hybrid DFT (HSE06) gives CsUO3Br [P21/m] (+3% uniaxial strain along [010]) a calculated band gap Eg of 3.50 eV. r2SCAN+rVV10 predicts that Sc2InS [R3m] has an electronic DOS in a window of about ±0.2 eV centered on the Fermi energy of 0.510 states/eV per atom and a ⟨vF⟩ of 3.818 10⁵ m/s.